Computed values

When a Ti substitutional on Mg next to a Li substitutional on Mg in MgO (Fm-3m) (most stable geometry for each charge state) is calculated with DD-r2SCAN (remark: not checked against measurements), the relaxation volume for q = +1, E_F at the VBM is 0.0 Å³, the trace of the relaxation volume tensor for q = +1, E_F at the CBM is 10.3 Å³, the biaxial strain coefficient of the defect formation energy ((001) plane, tensile positive), lowest value over all orientations, charge state +1, Fermi energy at the valence-band edge is -5 meV/%, the (dE_f/dε_∥)_max over orientations, (001) biaxial strain, tension positive, q = +1, E_F = E_VBM is 11 meV/%, the lowest slope of formation energy vs. tensile strain among defect orientations, uniaxial stress along [110], charge +1, Fermi level at the valence band maximum is -2 meV/% and the maximum strain derivative of the defect formation energy over orientations, uniaxial tension along [110], charge state +1, Fermi level at the VBM is 10 meV/%.

When the reaction Si-O + CH3OH → Si-OCH3 + H-O of one molecule with one Si-O bond in amorphous SiO2 with one OH group to six Si (modelled as Si36O75H6) (at one 1.64 Å bond picked as typical, with the attacked Si bonded to 4 O, and the leaving O to 2 Si at an angle of 132° to the bond) is calculated with rev-vdW-DF2 on r2SCAN+rVV10 geometries (remark: not checked against measurements; the glass is a bond-switching model; includes a lasting rearrangement of the glass), the ΔE(free molecule + empty glass → pre-reaction complex) is -0.37 eV.

When free-standing BiOCl monolayer with an Au adatom is calculated with r2SCAN+rVV10 (remark: depends on the cell's size; the same atoms are lower as another defect; not checked against measurements), the formation energy of the neutral defect relative to bulk fcc Au is 2.99 eV.

When the aqueous oxidation of the Si-H bond of SiH2(NH2)-H (a cluster model of H-rich nitride or polysilazane) by H2O2 (extra explicit H2O: 3, etchant: 1 mol/L, reaction type: multistep oxidation) is calculated with PBE0-D3(BJ)/SMD//B3LYP-D4 (remark: this method missed its lab check; the change with temperature is unreliable; probably overstates the barrier, as another protonated group would leave first), the decadic logarithm of the Eyring–Polanyi rate per bond in s⁻¹ at 80 °C with etchant at 1 mol dm⁻³ is 1.3.

We ran B3LYP-D4/C-PCM on acetic-acid cleavage of the Si–N bond in SiF3–N(SiH3)2 (Si3N4 cluster model) in aqueous solution (microsolvated by 3 extra waters, 1 mol/L etchant, associative route) (remark: this method missed its lab check; another of the molecules may react from a side branch more easily; ωB97M-V's Si-N barriers are far below those from measured etch rates) and found that its rise in G at 25 °C evaluated between the same two points as the ωB97M-V barrier is 45.1 kJ/mol.

When the reaction O-H* + GeF4 → O-GeF3* + HF (first ligand exchange) on hydroxylated HfO2(-111) of the monoclinic phase, with 2.3 terminal and 2.3 bridging OH groups per nm² (periodic cell with a 1.31 nm² cross section) is calculated with r2SCAN+rVV10 (remark: not checked against measurements; other bonds change too), the adsorption energy prior to reaction (negative values indicate binding) is -3.27 eV.

When W on In's site next to a vacancy of In in InGaZnO4 (P2/m) (Ga and Zn ordered in rows, charge -1, spin 1/2, on the In site with 6 O at a mean 2.19 Å and the In site with 6 O at a mean 2.19 Å, about C1 symmetry, nucleus: W with 6 O at 1.81 to 2.16 Å, part of the defect and with the most spin) is calculated with DD-PBE0 on HSE06 geometries (remark: transition-metal guests' couplings missed their lab check; sensitive to the k-mesh; much of the isotropic part may be the PAW potential's error; the PAW potential made test molecules' isotropic parts too large; the orbital term is left out, and may be large; the isotropic part lacks core polarization), the A_iso(¹⁸³W) is -163 MHz.

When interstitial helium at the basal 90° Shockley partial with an silicon core in SiC (P63mc) (4H polytype, Burgers vector 1/3⟨1-100⟩, line along ⟨11-20⟩, glide plane (0001), core structure: glide set, with the double-period reconstruction, one defect per 12.3 Å of line) is calculated with HSE06 on r2SCAN geometries (remark: the same calculation in r2SCAN missed its lab check in Si), the dislocation binding energy for a Fermi level 0.6 eV above the valence band maximum, positive if attractive is 0.57 eV and the dislocation binding energy for a Fermi level 2.91 eV above the valence band maximum, positive if attractive is 0.57 eV.